First-principles data

PBEsol (partly with r2SCAN force constants) + T-matrix and Boltzmann transport gives Co on a lattice site in cubic diamond (C) (1 × 10^20 defects per cm^3, each with charge -2 and 3 unpaired electrons, no phonon scattering by free carriers) (remark: the same calculation in r2SCAN missed its lab check on dopants that give free carriers; leaves out scattering by the defect's spin or reorientation; from a small supercell, whose images affect the defect strongly) a mean phonon-defect scattering rate from the mass change alone (4 THz) of 0.89 ns⁻¹, a mean phonon-defect scattering rate from the mass change alone (6 THz) of 6.9 ns⁻¹, a mean phonon-defect scattering rate from the mass change alone (8 THz) of 49 ns⁻¹, a mean phonon-defect scattering rate from the mass change alone (12 THz) of 310 ns⁻¹, a mean phonon-defect scattering rate from the mass change alone (16 THz) of 80 ns⁻¹ and a mean phonon-defect scattering rate from the mass change alone (24 THz) of 77 ns⁻¹.